* wurtzite AlN with 8.33% La on the cation sublattice, (0001)-oriented film at -2% biaxial strain, single Al₄₄La₄N₄₈ special quasirandom structure, monodomain: DFT-LDA (remark: not checked against measurements) stress-form piezoelectric constant (e33) 1.32 C/m², stress-form piezoelectric constant (e31) -0.73 C/m², stress-form piezoelectric constant (e15) -0.65 C/m², e31,f -1.16 C/m²
* Mo substituting for Si at the asymmetric 60° grain boundary (-9 3 4)/(-5 -1 20) in C11b MoSi2, lowest arrangement found, 3.32 antisite atoms per nm²: PBEsol + Landauer transport (remark: the same calculation in r2SCAN missed its lab check on pure metals' clean boundaries; includes any change in the boundary's own structure; sensitive to the cell, as the crystal has few channels) impurity-induced excess boundary resistance (resistance × area) 4.1 fΩ m²
* InGaZnO4 (space group P2/m), interstitial F next to interstitial H, with its cations ordered, net spin 2 μB at charge +2 and 1 μB at charge +1: HISS (remark: the same atoms are lower as another defect; this method missed its lab check) (2+/+) CTL above the VBM 0.55 eV, (2+/+) CTL below the CBM 3.50 eV
* gas-phase ion-pair formation e⁻ + SiH3(CH2Ph) → SiH2(CH2Ph)⁺ (rearranged) + H⁻ + e⁻: ωB97M-V//ωB97X-D3(BJ) (remark: not checked against measurements) 0 K thermochemical threshold energy 9.44 eV
* parallel bilayer of BN midway between Ab Bc and Ab Ca stacking, P_⊥ = 2 GPa, sites bottom → top, anions uppercase: HSE06-D3(BJ) on r2SCAN+rVV10 geometries (remark: not checked against measurements; sensitive to the layer spacing, which this method didn't relax) energy (enthalpy) relative to Ab Bc stacking 6.21 meV per unit cell
* zinc-blende BAs, B-site Ge (Ge_B), defects of charge +1 at 1 × 10²⁰ cm⁻³, no scattering by free electrons or holes: HSE06 (partly with r2SCAN force constants) + T-matrix and Boltzmann transport (remark: the same calculation in r2SCAN missed its lab check on dopants that give free carriers; from a small supercell, whose images affect the defect strongly) average phonon-defect relaxation rate 1/τ at 1.5 THz, mass mismatch only 0.17 ns⁻¹, average phonon-defect relaxation rate 1/τ at 2 THz, mass mismatch only 0.61 ns⁻¹, average phonon-defect relaxation rate 1/τ at 3 THz, mass mismatch only 5.3 ns⁻¹, average phonon-defect relaxation rate 1/τ at 4 THz, mass mismatch only 40 ns⁻¹, average phonon-defect relaxation rate 1/τ at 6 THz, mass mismatch only 25 ns⁻¹, average phonon-defect relaxation rate 1/τ at 8 THz, mass mismatch only 15 ns⁻¹
* hexagonal N1 Nb1 (space group P6̄m2), Si interstitial (Siᵢ): RPBE on r2SCAN geometries (remark: not checked against measurements) solution energy of Si relative to bulk Si 7.98 eV
* surface reaction HCOOH_ads → CHOH_ads + O_ads on Mo(110) with 7.1 × 10¹⁴ cm⁻² of preadsorbed F, 1.12 nm² of surface per periodic cell: harmonic transition-state theory on RPBE//rev-vdW-DF2 (remark: the layer rearranges into a higher form than its reference, and a lower one may exist; the barrier may be too high, as the path starts above the reactants' lowest state) log10 of the forward rate constant in s⁻¹ at 200 °C 10.9, log10 of the forward rate constant in s⁻¹ at 300 °C 11.3, log10 of the forward rate constant in s⁻¹ at 400 °C 11.6, log10 of the backward rate constant in site⁻¹ s⁻¹ at 300 °C and unit coverages 5.3